When hexagonal MgPbZnSe3 (P63mc) (at 6 GPa) is calculated with hybrid DFT (HSE06), the length of lattice vector a is 3.999 Å, the c-axis length is 22.30 Å, the mass per unit volume is 5.741 g/cm3, the mean nearest-neighbour distance is 2.497 Å and the mean bond length between the Pb site and its 4 nearest neighbours is 2.856 Å.

When cubic TiNi4Au (F-43m) (at 7.5 GPa) is calculated with DFT (r2SCAN), the length of lattice vector a is 6.574 Å, the mass per unit volume is 11.21 g/cm3, the mean nearest-neighbour distance is 2.458 Å, the shortest Ti–X distance (X in the first shell) is 2.725 Å, the longest Ti–X distance (X = first-shell neighbor) is 2.847 Å and the (V − V0)/V0 is -3.244 %.

When trigonal WMoSe3Te (P-3m1) is calculated with r2SCAN+rVV10, the length of lattice vector a is 3.366 Å, the c-axis length is 26.83 Å, the mass per unit volume is 8.131 g/cm3 and the mean nearest-neighbour distance is 2.569 Å.

We ran r2SCAN+rVV10 on trigonal Mo4SeTe7 (P3m1) (-1.2% biaxial strain in the (0001) plane) and found that its length of lattice vector a is 3.473 Å, its c-axis length is 28.31 Å, its mass per unit volume is 7.612 g/cm3, its mean nearest-neighbour distance is 2.686 Å, its shortest Te–X distance (X in the first shell) is 2.710 Å and its longest Te–X distance (X = first-shell neighbor) is 2.719 Å.

We ran DFT (r2SCAN) on V5Rh6Ni (Immm) and found that its length of lattice vector a is 3.856 Å, its cell parameter along the b axis is 7.158 Å, its c-axis length is 11.44 Å, its mass per unit volume is 9.789 g/cm3, its mean nearest-neighbour distance is 2.573 Å and its shortest Ni–X distance (X in the first shell) is 2.578 Å.

We ran r2SCAN+D3(BJ) on triclinic C12H16NiO2S8 (P-1) and found that its length of lattice vector a is 7.602 Å, its cell parameter along the b axis is 8.013 Å, its c-axis length is 8.758 Å, its mass per unit volume is 1.794 g/cm3, its mean nearest-neighbour distance is 1.297 Å and its shortest C–X distance (X in the first shell) is 1.088 Å.

We ran DFT (r2SCAN) on orthorhombic W3TaB4 (Amm2) and found that its length of lattice vector a is 6.209 Å, its cell parameter along the b axis is 3.195 Å, its c-axis length is 8.527 Å, its mass per unit volume is 15.23 g/cm3, its mean nearest-neighbour distance is 2.098 Å and its shortest W–X distance (X in the first shell) is 2.324 Å.

When rhombohedral Sc4InY2P7 (R-3m) (at 4.5 GPa) is calculated with DFT (r2SCAN), the length of lattice vector a is 3.807 Å, the c-axis length is 65.12 Å, the mass per unit volume is 4.201 g/cm3, the mean nearest-neighbour distance is 2.674 Å and the mean bond length between the P site and its 6 nearest neighbours is 2.691 Å.